crystal, functional, result
CH3 adsorbed on the Al-terminated θ-CuAl2(001) surface, rev-vdW-DF2, shortest bond from adsorbate C to surface Al 2.00 Å; C-H bond length within the adsorbate 1.10 Å
cyclo-CCCHCHCH adsorption structure on Al3Sc(111) with Al/Sc surface termination, rev-vdW-DF2, shortest bond from adsorbate C to surface Al 1.97 Å; shortest bond from adsorbate C to surface Sc 2.34 Å; longest C-C bond length within the adsorbate 1.45 Å; C-H bond length within the adsorbate 1.09 Å